First-principles data

We ran rVV10 on a hafnium dopant on a vanadium site (site 1 of 2) in MoNbV₂Te₈ (space group Pmm2) (sublattice concentration 1/4) and found that its DOS within ~0.4 eV of EF is 0.638 states/eV per atom, its electron spin polarization in an energy window around EF is 14.99 %, its net spin magnetic moment per cell is 3.916 μ_B and its highest spin moment of any atom is 1.188 μ_B.